Computed values

cyclic surface species [CH(SiI3)CHCHCHCH] on the Si termination of NbSi2(10-12)
functional: detailed balance with unit sticking on optB88-vdW//rev-vdW-DF2
remark: the same calculation in rev-vdW-DF2 missed its lab check on binding energies
desorption rate constant at 200 °C, log10(k/s⁻¹): 4.4
desorption rate constant at 300 °C, log10(k/s⁻¹): 7.2
desorption rate constant at 400 °C, log10(k/s⁻¹): 9.0